Computed values

* L12 PtFe$_3$, indium at the iron position, 1 in every 24 substituted: HSE06 (remark: doubtful: the cells may differ in a second way, such as a distortion that only some of them made, so their differences needn't come from the stated change) substitution energy -1.12 eV